trigonal TiMoSe2Te2 [P3m1, #156], +1.6% (0001) biaxial strain / rev-vdW-DF2 / elastic strain energy 4.186 meV/atom / mean in-plane stress σ∥ (positive = tensile) 1.990 GPa
cubic SnO2 [Pa-3, #205], applied [110]–[001] shear of +3.38% / PBEsol / elastic strain energy 4.364 meV/atom / τ_shear 3.690 GPa
tetragonal MgHf3N4 [I4/mmm, #139], uniaxial [001] strain of +2.25%, laterally clamped / PET-MAD-S 1.6 (machine-learned potential) / elastic strain energy 8.229 meV/atom / uniaxial stress σ (positive in tension) 9.799 GPa
monoclinic B2SbAs [Cm, #8], uniaxial [100] strain of +3%, laterally clamped / PET-OMAD-S (machine-learned potential) / elastic strain energy 9.986 meV/atom / uniaxial stress σ (positive in tension) 6.623 GPa
FePd4Ni4 [C2/m], -2% biaxial strain in the (100) plane / EAM (force field) / elastic strain energy 8.018 meV/atom / mean in-plane stress σ∥ (positive = tensile) -4.993 GPa
monoclinic C13H10N4Te5 [C2, #5], (010) in-plane biaxial strain of +1.5%, no out-of-plane cell relaxation / PET-OMAD-S+D3(BJ) (machine-learned potential) (remark: doubtful: it relaxed to a cell whose proportions differ from the given one's by over 8%) / elastic strain energy 0.594 meV/atom / mean in-plane stress σ∥ (positive = tensile) 0.387 GPa
Pb4CdTe5 [I4/mmm], +1% biaxial strain in the (001) plane / PBEsol / elastic strain energy 2.269 meV/atom / mean in-plane stress σ∥ (positive = tensile) 1.142 GPa
monoclinic Ba3IrO6 [C2/m, #12], -2.4% (010) biaxial strain / MACE-MPA-0 (machine-learned potential) / elastic strain energy 7.984 meV/atom / mean in-plane stress σ∥ (positive = tensile) -3.198 GPa
trigonal Ta2TiSi3C6 [P3m1, #156], +1% (11-20) biaxial strain / HSE06 / elastic strain energy 3.049 meV/atom / mean in-plane stress σ∥ (positive = tensile) 4.212 GPa
cubic CsRbNaYCl6 [F-43m, #216], -1.6% (001) biaxial strain / r2SCAN / elastic strain energy 3.373 meV/atom / mean in-plane stress σ∥ (positive = tensile) -0.950 GPa
orthorhombic KAlO2, +0.8% (001) biaxial strain / r2SCAN / elastic strain energy 0.591 meV/atom / mean in-plane stress σ∥ (positive = tensile) 0.824 GPa
rhombohedral ScIn3S6 [R-3, #148], -0.5% (10-10) biaxial strain / r2SCAN / elastic strain energy 0.453 meV/atom / mean in-plane stress σ∥ (positive = tensile) -0.612 GPa
PbFI, two-dimensional crystal, in-plane uniaxial ε = +1%, ⊥ shortest lattice translation / PBEsol / elastic strain energy 0.315 meV/atom / 2D uniaxial stress σ (positive in tension) 0.443 N/m
cubic Zr3TiO8 [P-43m, #215], (001) in-plane biaxial strain of +2.4%, no out-of-plane cell relaxation / rigid-ion Morse (force field) / elastic strain energy 23.12 meV/atom / mean in-plane stress σ∥ (positive = tensile) 13.02 GPa
hexagonal SrAg3Al2 [P6/mmm, #191], -3% axial strain in the [0001] direction / r2SCAN (remark: doubtful) / elastic strain energy 5.519 meV/atom
orthorhombic Ag2SnS2Te [Cmc21, #36], +1% axial strain in the [100] direction / PBEsol / elastic strain energy 0.331 meV/atom / uniaxial stress σ (positive in tension) 0.418 GPa
rhombohedral Ge2STe [R3m, #160], -1.5% (0001) biaxial strain / PBEsol / elastic strain energy 3.885 meV/atom / mean in-plane stress σ∥ (positive = tensile) -1.776 GPa
orthorhombic Pb5Ge2Sn3 [Imm2, #44], +1% (010) biaxial strain / PET-MAD-S 1.6 (machine-learned potential) / elastic strain energy 1.457 meV/atom / mean in-plane stress σ∥ (positive = tensile) 0.648 GPa
tetragonal HoSe [I4/mmm, #139], uniaxial [100] strain of +3%, laterally clamped / PET-OMat-S (machine-learned potential) / elastic strain energy 6.316 meV/atom / uniaxial stress σ (positive in tension) 2.839 GPa
tetragonal Cd4SSe2Te [P-4m2, #115], -0.5% axial strain in the [001] direction / Stillinger-Weber (force field) / elastic strain energy 0.137 meV/atom / uniaxial stress σ (positive in tension) -0.306 GPa
tetragonal HfFeBC [P4/nmm, #129], (001) in-plane biaxial strain of +4.5%, no out-of-plane cell relaxation / PET-OMat-S (machine-learned potential) (remark: not the ground state) / elastic strain energy 65.07 meV/atom / mean in-plane stress σ∥ (positive = tensile) 20.06 GPa
tetragonal Pt8Sn [I4/mmm, #139], +1.6% (110) biaxial strain / PET-OMat-S (machine-learned potential) / elastic strain energy 2.116 meV/atom / mean in-plane stress σ∥ (positive = tensile) 1.208 GPa
orthorhombic BaSrRhH5 [Imm2, #44], -1.2% axial strain in the [100] direction / r2SCAN / elastic strain energy 0.439 meV/atom / uniaxial stress σ (positive in tension) -0.641 GPa
LaNd2SnO [P4/mmm], -1% biaxial strain in the (001) plane / PET-OMat-S (machine-learned potential) / elastic strain energy 2.041 meV/atom / mean in-plane stress σ∥ (positive = tensile) -1.375 GPa